Simulation summary

[r2SCAN meta-GGA] Sc2IrCo (P4/mmm, No. 123), P4/mmm chemical order, 33% hetero-pairs (remark: doubtful: it includes the strain energy of another functional's geometry): energy relative to the P4/mmm order with 67% unlike pairs = 9.715 meV/atom
[mBEEF] RuPtAl2 (Fmm2, No. 42) (remark: doubtful: it includes the strain energy of another functional's geometry): energy relative to the P4/mmm order with 67% unlike pairs = 32.98 meV/atom
[RPA@PBEsol] Co2AlSn (P4/mmm, No. 123), P4/mmm chemical order, 33% hetero-pairs (remark: doubtful: it includes the strain energy of another functional's geometry): energy relative to the P4/mmm order with 67% unlike pairs = 0.389 meV/atom